At the RPBE//rev-vdW-DF2 level, the reaction HCOOH* → HCO* + OH* on Rh(111) precovered with 1.9 acac per nm² (1.57 nm² cell, acac: acetylacetonate) (remark: any barrier to entering the layer is left out) shows an apparent activation energy relative to the gas-phase reactant of 0.75 eV.
At the r2SCAN+rVV10 level, the band of the Mo-O stretch of O bonded to Mo and W (mixed with the W-O stretch of O bonded to Mo and W; one mode per cell) at the reacting site after the step MoO2Cl2 → MoO2Cl* + Cl* on bare W(110) (1.1 nm² cell) (remark: such values missed their lab check in r2SCAN+rVV10; the product may have lower forms) shows a harmonic frequency of 650 cm^-1.
At the rev-vdW-DF2 level, an ordered monolayer of the phosphonic acid C18H39O3P (R-PO(OH)2 → RPO3H* + H*, R = octadecyl, H* on a surface anion) on bare tetragonal SrTiO3(001), TiO2-ended (remark: this kind of calculation missed its lab check) shows a surface density that minimises the energy per adsorbed molecule (2.2, 3.3 and 4.95 compared) of 3.30 molecules/nm².
At the r²SCAN level, a Ga atom (bonded to 5 O; 3.05 Å from the defect) at interstitial H (charge -1; as H on metal; nearest metals Zn at 1.6 Å, Ga at 1.9 Å, Ga at 2.9 Å, Ga at 2.9 Å and Ga at 3.0 Å) in Ga-Zn-O in the amorphous phase (Ga:Zn at. ratio 2:1) (remark: such values missed their lab check; a learned potential made the glass; usually not the lowest form at this charge) shows a nuclear quadrupole coupling constant C_Q of ⁷¹Ga of -5.3 MHz and a η_Q of 0.44.
According to LAK on r2SCAN geometries, the F-43m phase of GaP with O-for-P substitution at 6.25% of the P positions (doping level 1.5×10²¹ cm⁻³) (neutral dopants arranged periodically, fixed undoped r2SCAN cell, without spin-orbit interaction) (remark: not checked against measurements) has a calculated doped-minus-undoped band gap difference using the host-like band edges of 0.242 eV.
At the HSE06 ΔSCF on r2SCAN geometries level, a Zn atom (with a share of the trapped electrons; neighbours O at 1.98, 2.02 and 2.10 Å; nearest metal Ga at 2.47 Å; 1.61 Å from the defect) at an O vacancy with one H 3.9 Å away (charge -1; as H on metal; the missing O was bonded to 1 Ga and 3 Zn; the metals nearest to the vacant site are Ga at 1.6 Å, Zn at 1.6 Å, Ga at 2.0 Å, Ga at 3.2 Å and Ga at 3.3 Å) in amorphous In-Ga-Zn oxide (In:Ga:Zn = 1:3:2) (remark: not checked against measurements; a learned potential made the glass; it may ionize in a larger cell; metals trap two of the electrons, and in HSE06 such forms are almost never as stable as charge +1; without the cell's charged background, about 0.2 eV higher per unit of positive charge) shows a core-electron binding energy shift ΔCEBE of Zn 2p from the Zn mean in the defect-free film of -0.61 eV.
According to rev-vdW-DF2, the CH₂C adsorbate on the Si/Ti-terminated Ti₅Si₃(0001) facet (remark: this method missed its lab check; the program warned about an electronic state; an adsorbed atom has sunk below the surface) has a formation energy relative to CH₄(g) and H₂(g) of 1.05 eV.
At the PBEsol on HSE06 geometries level, a germanium dopant on an yttrium site next to a germanium dopant on an yttrium site in cubic Y₂O₃ [Ia-3] (charge -1, spin 1/2, on the Y site with 6 O at a mean 2.28 Å and the Y site with 6 O at a mean 2.28 Å, about C1 symmetry, nucleus: O with 1 Ge at 1.78 Å and 2 Y at 2.22 to 2.50 Å, 1.78 Å from the atom with the most spin) (remark: this charge is never the stable one) shows a ¹⁷O isotropic hyperfine coupling constant of -44.9 MHz, an A_dip(¹⁷O) (A∥ = A_iso + 2A_dip) of -17.2 MHz, an oxygen-17 quadrupole coupling constant (QCC) of -4.73 MHz and an atomic spin population (Voronoi partitioning) of 0.104 electrons.
According to ωB97M-V/SMD//B3LYP-D4, borosilicate glass B-O scission by H₃PO₄ (aqueous, cluster model B(OH)₂-OSi(OH)₃) (no further explicit waters, etchant at 1 mol/L, associative path) (remark: this method missed its lab check) has an activation free energy at 25 °C (largest rise from the reactants or any earlier minimum) of 52.2 kJ mol⁻¹, a log₁₀(k_TST/s⁻¹) per bond (25 °C, [etchant] = 1 M) of 3.6 and a log10 of the bimolecular Eyring rate constant per bond (L mol⁻¹ s⁻¹, 25 °C, dilute limit) of 3.6.
At the binary-encounter-Bethe (BEB) theory on G0W0 levels//ωB97X-D3(BJ) level, gaseous Sn(hmds)2 (name: bis(bis(trimethylsilyl)amido)tin) (remark: not checked against measurements) shows an electron energy at the ionization cross section maximum of 68 eV.
According to r2SCAN+rVV10, the band of the O-H stretch of hydrogen-bonded OH bonded to two Al (one mode per cell) at the reacting site after the step O-H* + O-Hf(OH)3* → (O)2Hf(OH)2* + H2O (earlier: HfCl4 binds at O-H and loses Cl as HCl, then H2O replaces the grafted group's Cl with OH, releasing HCl (three times)) on hydroxylated α-Al₂O₃(0001) (15.3 bridging OH/nm²) (cell area 1.4 nm²) (remark: such values missed their lab check in r2SCAN+rVV10; the product may have lower forms) has a harmonic frequency of 3523 cm^-1 and a harmonic wavenumber after deuteration (H → D) of 2565 cm^-1.
At the ωB97M-V//ωB97X-D3(BJ) level, the reactant complex of the gas-phase ligand exchange TaH3Cp2 + AlCl3 → TaH3CpCl + AlCpCl2 (singlet state) (remark: not checked against measurements) shows a H(298 K) − ΣH(free reactants, 298 K) of -130.8 kJ mol⁻¹.
At the r2SCAN on HSE06 geometries level, a tantalum dopant on a zirconium site next to a nitrogen dopant on an oxygen site in monoclinic ZrO₂ (charge -1, spin 1/2, on the O site with 4 Zr at a mean 2.21 Å, about C1 symmetry, nucleus: Ta with 6 O at 2.06 to 2.26 Å and 1 N at 2.11 Å, part of the defect and with the most spin) shows an atomic spin population (Voronoi partitioning) of 0.521 electrons.
At the r²SCAN level, a pair of hydrogen and nitrogen interstitials in Ir [Fm-3m] (3.27 Å pair in a 108-site cell, first shells of 6 Ir for H and 4 Ir for N, 1 host atom common to both) shows a V_rel(pair) − ΣV_rel(isolated defects) of 0.2 Å3, a largest displacement among the host lattice atoms of 0.24 Å, a H Bader charge of -0.01 e, a minimum H-Ir distance of 1.84 Å, a N Bader charge of -0.85 e and a minimum N-Ir distance of 1.91 Å.
At the RPBE-D3(0) on r2SCAN+rVV10 geometries level, a single H₂S molecule on a free-standing h-BN monolayer containing a ten-atom hole of two fused rings, with one H on each of its 8 rim atoms (relaxed defect asymmetric between its two sides, one designated the upper) (remark: r2SCAN+rVV10 missed its lab check on the few such cases measured; partly strain, at r2SCAN+rVV10's lattice constant) shows a penetration barrier from the upper-side physisorption minimum of 0.29 eV.
At the r2SCAN+rVV10 level, an N atom (in C9H24N3Zr; bonded to 2 C and Zr; N-C 1.45 to 1.46 Å, N-Zr 2.07 Å) of the adsorbed product of the step O-H* + Zr(NEtMe)4 → O-Zr(NEtMe)3* + HNEtMe on a-Ta₂O₅ with OH coverage of 4.7 nm⁻² (areal coverage of 0.79 per square nanometer) (remark: one small patch, and a learned potential made the glass; the surface is metastable, as it has a lower form; the product may have lower forms) shows a height above the topmost non-hydrogen atom of the adsorbate-free surface of 1.7 Å.